First-principles data

According to r²SCAN, dysprosium ruthenate in No. 227 (300 K) has a frequency at 50% cumulative lattice thermal conductivity for 100 nm grains of 62 1/cm and a frequency at 90% cumulative lattice thermal conductivity for 100 nm grains of 249 1/cm.